DFT results

According to r²SCAN+rVV10, hydroxylated anatase TiO2(001), with 4.7 terminal OH per nm², after adsorbing 1.6 HF per nm² (1.28 nm² cell) (remark: a rebuilt layer, which a real surface needn't reach; from a provisional projection) has a bond-averaged F-Ti ICOHP for added F atoms with Ti coordination number 1 of -5.40 eV and an ICOBI bond index of the F–Ti bonds, averaged over added F with Ti coordination number 1 of 0.77.